* aluminium nitride, platinum substituting for aluminum, charge state -3, off-center Pt, free-carrier scattering neglected, defect concentration 1×10²⁰ cm⁻³, 300 K, RTA: PBEsol (partly with r2SCAN force constants) + T-matrix and Boltzmann transport (remark: the same calculation in r2SCAN missed its lab check on dopants that give free carriers; the defect's scattering is probably a little low) phonon frequency at 50% thermal conductivity accumulation 6.4 THz, MFP at the 50% point of the phonon thermal conductivity accumulation function 33 nm
* C [Fd-3m], Y on C's site, charge -1, no free-carrier scattering, 1e20 defects/cm³, 300 K, relaxation-time approximation: PBEsol (partly with r2SCAN force constants) + T-matrix and Boltzmann transport (remark: the same calculation in r2SCAN missed its lab check on dopants that give free carriers; from a small supercell, whose images affect the defect strongly) phonon frequency at 50% thermal conductivity accumulation 11 THz, MFP at the 50% point of the phonon thermal conductivity accumulation function 120 nm
* 3C-SiC [F-43m], Er on Si's site, charge -1, no free-carrier scattering, 1e20 defects/cm³, 300 K, relaxation-time approximation: PBEsol (partly with r2SCAN force constants) + T-matrix and Boltzmann transport (remark: the same calculation in r2SCAN missed its lab check on dopants that give free carriers; the defect's scattering is probably a little low; from a small supercell, whose images affect the defect strongly) phonon frequency at 50% thermal conductivity accumulation 6.2 THz, MFP at the 50% point of the phonon thermal conductivity accumulation function 78 nm
* cubic boron monoarsenide [No. 216], zinc substituting for boron, defects of charge -1 at 1×10²⁰ cm⁻³, 300 K, single-mode relaxation time approximation, no scattering by free electrons or holes: HSE06 (partly with r2SCAN force constants) + T-matrix and Boltzmann transport (remark: the same calculation in r2SCAN missed its lab check on dopants that give free carriers) phonon frequency at 50% thermal conductivity accumulation 3.3 THz, MFP at the 50% point of the phonon thermal conductivity accumulation function 220 nm
* rutile SnO2 [P42/mnm], As on Sn's site, charge +1, no free-carrier scattering, 1e20 defects/cm³, 300 K, relaxation-time approximation: PBEsol (partly with r2SCAN force constants) + T-matrix and Boltzmann transport (remark: the same calculation in r2SCAN missed its lab check on dopants that give free carriers; the defect's scattering is probably a little low) phonon frequency at 50% thermal conductivity accumulation 2.7 THz, MFP at the 50% point of the phonon thermal conductivity accumulation function 69 nm
* ZnInGaO4 [R3m], Si on Ga's site, ordered model, charge +1, no free-carrier scattering, 1e20 defects/cm³, 300 K, relaxation-time approximation: r2SCAN + T-matrix and Boltzmann transport (remark: this method missed its lab check on dopants that give free carriers; the defect's scattering is probably a little low; the real, disordered material conducts heat much less well) phonon frequency at 50% thermal conductivity accumulation 1.7 THz, MFP at the 50% point of the phonon thermal conductivity accumulation function 190 nm
* c-boron nitride, sodium substituting for boron, defects of charge -2 at 1×10²⁰ cm⁻³, 300 K, single-mode relaxation time approximation, no scattering by free electrons or holes: HSE06 (partly with r2SCAN force constants) + T-matrix and Boltzmann transport (remark: the same calculation in r2SCAN missed its lab check on dopants that give free carriers; the defect's scattering is probably a little low) phonon frequency at 50% thermal conductivity accumulation 6.2 THz, MFP at the 50% point of the phonon thermal conductivity accumulation function 210 nm
* alpha-aluminum(III) oxide [No. 167], zirconium substituting for aluminum, defects of charge +1 at 1×10²⁰ cm⁻³, 300 K, single-mode relaxation time approximation, no scattering by free electrons or holes: r2SCAN + T-matrix and Boltzmann transport (remark: this method missed its lab check on dopants that give free carriers; the defect's scattering is probably a little low) phonon frequency at 50% thermal conductivity accumulation 4.7 THz, MFP at the 50% point of the phonon thermal conductivity accumulation function 40 nm
* zinc-blende GeSi [F-43m], Ru on Ge's site, ordered model, neutral, 1e20 defects/cm³, 300 K, relaxation-time approximation: PBEsol (partly with r2SCAN force constants) + T-matrix and Boltzmann transport (remark: the same calculation in r2SCAN missed its lab check; from a small supercell, whose images affect the defect strongly; the real, disordered material conducts heat much less well) phonon frequency at 50% thermal conductivity accumulation 1.6 THz, MFP at the 50% point of the phonon thermal conductivity accumulation function 940 nm
* gallium mononitride, hydrogen interstitial defect, defects of charge +1 at 1×10²⁰ cm⁻³, 300 K, single-mode relaxation time approximation, no scattering by free electrons or holes: r2SCAN + T-matrix and Boltzmann transport (remark: this method missed its lab check on dopants that give free carriers; the defect's scattering is probably a little low; rough, as an atom is too loosely held to be harmonic) phonon frequency at 50% thermal conductivity accumulation 2.7 THz, MFP at the 50% point of the phonon thermal conductivity accumulation function 250 nm
* monoclinic HfO2 [P21/c], H on O's site, threefold O site, charge +1, no free-carrier scattering, 1e20 defects/cm³, 300 K, relaxation-time approximation: r2SCAN + T-matrix and Boltzmann transport (remark: this method missed its lab check on dopants that give free carriers; the defect's scattering is probably a little low; the host's anharmonic force constants fit less well than usual) phonon frequency at 50% thermal conductivity accumulation 2.2 THz, MFP at the 50% point of the phonon thermal conductivity accumulation function 39 nm
* β-gallium sesquioxide [No. 12], indium substituting for gallium, octahedral Ga site, neutral charge state, defect concentration 1 × 10²⁰ cm⁻³, T = 300 K, RTA: r2SCAN + T-matrix and Boltzmann transport (remark: this method missed its lab check) phonon frequency at 50% thermal conductivity accumulation 2.2 THz, MFP at the 50% point of the phonon thermal conductivity accumulation function 81 nm
* zinc monoxide, lanthanum substituting for zinc, defects of charge +1 at 1×10²⁰ cm⁻³, 300 K, single-mode relaxation time approximation, no scattering by free electrons or holes: r2SCAN + T-matrix and Boltzmann transport (remark: this method missed its lab check on dopants that give free carriers; the defect's scattering is probably a little low) phonon frequency at 50% thermal conductivity accumulation 2.8 THz, MFP at the 50% point of the phonon thermal conductivity accumulation function 36 nm
* diamond cubic Si [Fd-3m], Ta on Si's site, charge -1, 2 unpaired electrons, no free-carrier scattering, 1e20 defects/cm³, 300 K, relaxation-time approximation: r2SCAN + T-matrix and Boltzmann transport (remark: this method missed its lab check on dopants that give free carriers; leaves out scattering by the defect's spin or reorientation) phonon frequency at 50% thermal conductivity accumulation 3.1 THz, MFP at the 50% point of the phonon thermal conductivity accumulation function 91 nm
* gallium monoarsenide, antimony substituting for gallium, defect charge +1, spin moment 1 μ$_B$, 1×10²⁰ defects per cm³, 300 K, BTE-RTA, phonon-electron scattering not included: PBEsol (partly with r2SCAN force constants) + T-matrix and Boltzmann transport (remark: the same calculation in r2SCAN missed its lab check on dopants that give free carriers; the defect's scattering is probably a little low; leaves out scattering by the defect's spin or reorientation; from a small supercell, whose images affect the defect strongly) phonon frequency at 50% thermal conductivity accumulation 1.8 THz, MFP at the 50% point of the phonon thermal conductivity accumulation function 90 nm
* bixbyite diindium trioxide, selenium substituting for oxygen, BTE-RTA at 300 K, neutral defect density of 1e20 cm^-3: PBEsol (partly with r2SCAN force constants) + T-matrix and Boltzmann transport (remark: the same calculation in r2SCAN missed its lab check) phonon frequency at 50% thermal conductivity accumulation 1.2 THz, MFP at the 50% point of the phonon thermal conductivity accumulation function 180 nm